Calculated properties

the gas-phase reaction Hf(CH3)2Cp2 + SiH3OH → Hf(OSiH3)(CH3)2Cp + CpH (second reactant: a molecular model of a lone silanol, in its smallest model; surface modeled: silica) was studied in transition-state theory with Eckart tunneling on r2SCAN-D4//ωB97X-D3(BJ) (remark: not checked against measurements; part of the path wasn't followed, so the barrier may be higher), where its log10 of the rate constant in cm³ molecule⁻¹ s⁻¹ (100 °C, high-pressure limit) equals -22.0, its log10 of the rate constant in cm³ molecule⁻¹ s⁻¹ (200 °C, high-pressure limit) equals -20.6, its log10 of the rate constant in cm³ molecule⁻¹ s⁻¹ (300 °C, high-pressure limit) equals -19.6 and its log10 of the rate constant in cm³ molecule⁻¹ s⁻¹ (400 °C, high-pressure limit) equals -18.9. Within transition-state theory on HSE06-D3(BJ)//r2SCAN+rVV10, (cyclopentadienyl)tris(dimethylamido)hafnium adsorbed on a full inhibitor layer of butyltrihydroxysilane (bound by Si(nBu)(OH)3 + H* → SiC4H11O2* + H2O; 2.8 per nm²) on amorphous SiO2 surface bearing 4.1 OH groups per nm² (1.45 nm² supercell) (remark: not checked against measurements; one patch of a glass that a learned potential made; the slab has a lower form; with estimated vibrations) is found to have a Arrhenius activation energy of molecular desorption (250 °C) of 0.88 eV, a log10 of the rate constant of molecular desorption in s⁻¹ (150 °C) of 8.6, a log10 of the rate constant of molecular desorption in s⁻¹ (250 °C) of 10.6 and a log10 of the rate constant of molecular desorption in s⁻¹ (350 °C) of 11.9. Within DFT-r2SCAN, one N atom replacing one O atom in amorphous In-Ga-Zn oxide (In:Ga:Zn atomic ratio 2:2:1) (0 charge state, N coordinated by two Ga (1.87, 1.90 Å) and one Zn (1.94 Å)) (remark: a learned potential made the glass) is found to have a Bader charge of that N of -1.16 e. Within a collision-limit estimate on r2SCAN-D4//PBE0-D3(BJ) with Lindemann falloff, the gas-phase reaction CH3NCH2 → CH2N + CH3 (remark: not checked against measurements) is found to have a log10 of an upper bound on the rate constant in s⁻¹ (300 °C, in 100 Pa of N2) of -8.9. A surface Hf atom (bonded to 6 O, and to O of the adsorbate; 1.1 Å below the adsorbate-free surface's top heavy atom) beside intact adsorbed EtOH on bare monoclinic-phase HfO2 (001) substrate (0.95 nm⁻² coverage) was studied in PBEsol ΔSCF on r2SCAN+rVV10 geometries (remark: its lab check passed, but had no case like this; the surface is metastable, as it has a lower form; at best metastable, as a reacted form is lower; less sure for a transition metal in a compound), where its core-level Hf 4f7/2 binding-energy shift (relative to the substrate's own line) equals 0.12 eV. An interstitial N atom in Ti (P6_3/mmc, #194) (ground-state configuration, N adjacent to 6 Ti) was studied in DFT-r2SCAN, where its shortest N-Ti distance equals 2.06 Å and its distance of N from the nearest ideal Ti site equals 2.05 Å. Within RPBE//rev-vdW-DF2, an adlayer of atomic Pt on Si-terminated PtSi(011) (axes b < a < c) (1.58 nm² cell) (remark: not checked against measurements; the surface itself rearranges; at best metastable in rev-vdW-DF2; lies above a mixture of thinner and denser layers in rev-vdW-DF2) is found to have a mean formation energy per adsorbate (5.1 per nm², against Pt(s)) of 0.00 eV. Within rev-vdW-DF2, Mo((CH3)3CN) adsorbed on Si-terminated hexagonal MoSi2(10-11) is found to have a shortest bond from adsorbate Mo to surface Si of 2.36 Å, a shortest bond from adsorbate Mo to surface Mo of 2.60 Å, a shortest bond from adsorbate N to surface Si of 1.83 Å, a longest C-C bond length within the adsorbate of 1.54 Å, a Mo-N bond length within the adsorbate of 2.28 Å and a C-N bond length within the adsorbate of 1.50 Å. Within LDA on r2SCAN+rVV10 geometries, a shorted capacitor of wurtzite Al0.67Sc0.33N (0001) between Al-ended RhAl(001) electrodes (8 cation planes thick, ordered alloy with zigzag chains of the rarer cation, CsCl-type RhAl strained to fit the film, abrupt single-domain model) (remark: not checked against measurements; the electrode is strained by up to 5.3%; a band edge may be pinned at the Fermi level) is found to have an out-of-plane electric field in the film (negative if it opposes the polarization) of 5.6 MV/cm. Within DFT-HSE06, Ca3Ir4Ge4 (I-43m, #217) (after r2SCAN structural relaxation) is found to have a product ρλ of resistivity and mean free path (constant mean free path) of 28.0 ×10⁻¹⁶ Ω m². Within r2SCAN+rVV10, Ru(EtCp)2 adsorbed on bare RuO2(110) (adsorbed without dissociation, 0.85/nm²) (remark: the slab's magnetism is unchecked; the slab's magnetism is probably much exaggerated) is found to have a net Bader charge on the adsorbate of 0.27 e, a work function change on adsorption of -1.20 eV and a magnitude of the adsorbate's Hirshfeld spin moment of 0.00 μB. N on O's site in θ-Al2O3 (C2/m) (charge 0, spin 1/2, on the O site with 3 Al at a mean 1.79 Å, about Cs symmetry, nucleus: O with 3 Al at 1.75 to 1.88 Å, 2.76 Å from the atom with the most spin, mean of 2 alike) was studied in DFT-HSE06, where its principal ¹⁷O hyperfine value (smallest in size) equals 0.56 MHz, its principal ¹⁷O hyperfine value (middle in size) equals 0.60 MHz, its principal ¹⁷O hyperfine value (largest in size) equals -6.36 MHz and its core-polarization part of the isotropic ¹⁷O hyperfine coupling equals 1.60 MHz. Br-atom loss on electron ionization of gaseous BBr2(SH) (products: BBr(SH)⁺ + Br + 2 e⁻) was studied in CCSD(T)//ωB97X-D3(BJ) (remark: not checked against measurements), where its thermochemical threshold energy at 0 K equals 11.30 eV. Within PBEsol ΔSCF on HSE06 geometries, an O atom (bonded to 2 Si at 1.61 to 1.62 Å with an angle of 150°; 2.3 Å from the defect's centre; 6.5 Å into the amorphous SiO2 from the interface) at an O vacancy (charge +1; spin moment 1 μB; 5.9 Å into the amorphous SiO2 from the interface) in a stack of amorphous SiO2 with an amorphous Al2O3 overlayer (remark: atoms' shifts narrowly missed their lab check; one small model of the interface; includes this model's interface dipole) is found to have an initial-state part of the O 1s shift (relative to the mean line inside the amorphous Al2O3 without the defect) of 0.96 eV and a final-state (screening) part of the O 1s shift (relative to the mean line inside the amorphous Al2O3 without the defect) of 0.43 eV. Within ωB97X-D3(BJ), the gas-phase ligand exchange SiF4 + BH3 → SiHF3 + BH2F is found to have a Si-H distance (new bond in the first product) of 1.46 Å, a Si-H Mayer bond order (new bond in the first product) of 0.97, a Hirshfeld charge on the Si in the first product of 0.61 e, a B-F distance (new bond in the second product) of 1.32 Å, a B-F Mayer bond order (new bond in the second product) of 1.21 and a Hirshfeld charge on the B in the second product of 0.26 e. Within harmonic transition-state theory on r2SCAN+rVV10//rev-vdW-DF2, CH3C(C)OH* → CH3C(C)O* + H* on Ru(0001) (remark: the same calculation in rev-vdW-DF2 missed its lab check on barriers) is found to have a log10 of the forward rate constant in s⁻¹ (200 °C) of 8.2, a log10 of the forward rate constant in s⁻¹ (300 °C) of 9.2, a log10 of the forward rate constant in s⁻¹ (400 °C) of 9.8 and a log10 of the backward rate constant in s⁻¹ (300 °C, per site at unit coverages) of 5.8. Within r2SCAN+SOC, BaSi2 (P6/mmm) (r2SCAN structure) (remark: the lattice has imaginary phonons at 295 K in one or more functionals) is found to have a mean Fermi velocity of 7.02 ×10⁵ m/s. Within LAK on r2SCAN geometries, an O atom (bonded to 1 In, 1 Ga and 1 Zn; 3.21 Å from the defect) at interstitial H (charge -1; as a hydroxyl; nearest metals Zn at 2.6 Å, In at 2.7 Å, Ga at 2.7 Å, Zn at 2.8 Å and Ga at 2.9 Å) in low-density a-InGaZnO4 (ρ = 4.75 g/cm³) (remark: such values missed their lab check; a learned potential made the glass; metals trap two of the electrons, and in HSE06 such forms are almost never as stable as charge +1; includes a lasting rearrangement of the glass) is found to have a quadrupole coupling C_Q of ¹⁷O of -3.17 MHz. The reaction O-H* + MoO2Cl2 → O-MoOCl2(OH)* at a full inhibitor layer of trimethoxy(propyl)silane (bound by Si(nPr)(OMe)3 + H* → SiC5H13O2* + CH4O; 1.6 per nm²) on amorphous Ta2O5 with 4.7 OH per nm² (1.27 nm² cell, gas at 10 Pa) was studied in transition-state theory on optB88-vdW//r2SCAN+rVV10 (remark: not checked against measurements; one patch of a glass that a learned potential made; the slab has a lower form; with estimated vibrations), where its log10 of the rate constant of the reaction from the adsorbed state in s⁻¹ (400 °C) equals 3.0. Within DFT-PBEsol, Mg on the Be site in alpha-BeO (defect charge of -2) is found to have an on-site force constant of Mg (softest direction) of 16.3 eV/Å², an on-site force constant of Mg (intermediate direction) of 18.1 eV/Å² and an on-site force constant of Mg (stiffest direction) of 25.2 eV/Å². Within harmonic transition-state theory on optB88-vdW//rev-vdW-DF2, the reaction AlCpI* → Al(Cp)* + I* on Al/Co-terminated CoAl(110) (remark: the same calculation in rev-vdW-DF2 missed its lab check on barriers; close to its periodic image, so may depend on the cell's size; an earlier saddle may be higher) is found to have a log10 of the forward rate constant in s⁻¹ (200 °C) of 8.4, a log10 of the forward rate constant in s⁻¹ (300 °C) of 9.0, a log10 of the forward rate constant in s⁻¹ (400 °C) of 9.5 and a log10 of the backward rate constant in s⁻¹ (300 °C, per site at unit coverages) of 4.2. Within DFT-PBEsol, oxygen-deficient Sc-doped rutile TiO2 (2 Ti-site Sc and 1 O vacancy in 8 f.u.) (lowest arrangement found, (110) film clamped to the lattice of IrO2, space group Imm2, the ideal rutile cell's axes a ≤ b) (remark: the same calculation in r2SCAN+rVV10 missed its lab check; for one orientation of the dopants; r2SCAN+rVV10 missed a lab check of how strain shifts anatase's soft mode; undoped rutile TiO2 comes out much too soft) is found to have a soft-mode frequency along a of 206 cm-1, a soft-mode frequency along b of 206 cm-1, a soft-mode frequency along c of 88 cm-1, a soft-mode share of the ionic permittivity along a of 0.13, a soft-mode share of the ionic permittivity along b of 0.13 and a soft-mode share of the ionic permittivity along c of 0.33. Within ωB97M-V//ωB97X-D3(BJ), gaseous SiFCl2 (name: dichlorofluorosilyl radical) is found to have an adiabatic ionization energy of 8.04 eV and an adiabatic electron affinity of 2.92 eV. Within PBEsol on HSE06 geometries, an Au substitutional in c-Si (charge 0, spin 1/2, about C1 symmetry, nucleus: Si with 4 Si at 2.35 to 2.36 Å, 5.96 Å from the atom with the most spin) (remark: not the lowest state that a search found; the ground state is unsure; the isotropic part lacks core polarization) is found to have an isotropic ²⁹Si hyperfine coupling a of -13.8 MHz and an axial ²⁹Si hyperfine coupling b (A∥ = a + 2b) of -3.04 MHz.